Calculated properties

surface step CH3CHCH(ads) → CH3CCH(ads) + H(ads) on CsCl-structured RuSi(110) with mixed Ru/Si termination by optB88-vdW//rev-vdW-DF2 (remark: the same calculation in rev-vdW-DF2 missed its lab check) → activation energy from the adsorbed reactant 0.84 eV
gaseous SnCl2(NEt2), name: dichloro(diethylamido)tin by B2GP-PLYP-D3(BJ)//ωB97X-D3(BJ) (remark: not checked against measurements) → first vertical ionization energy 8.73 eV, adiabatic ionization energy (cation is a weakly bound complex of fragments) 5.96 eV, EA_v 2.47 eV, electron affinity (adiabatic) 3.06 eV, vertical photodetachment energy of the anion 3.66 eV